Computed values

| crystal | case | theory | remark | core-level Hf 4f7/2 binding-energy shift (relative to the substrate's own line) [eV] |
|---|---|---|---|---|
| bare monoclinic-phase HfO2 (001) substrate | surface Hf atom (bonded to 6 O and H; 1.0 Å below the adsorbate-free surface's top heavy atom) beside reacted SiH3(NiPr2) (split into C6H16NSi (on Hf and O) and H (on Hf)), surface concentration Γ = 0.95 nm⁻² | HSE06 ΔSCF on r²SCAN+rVV10 geometries | its lab check passed, but had no case like this; the surface is metastable, as it has a lower form; other products may be lower; less sure for a transition metal in a compound | -0.23 |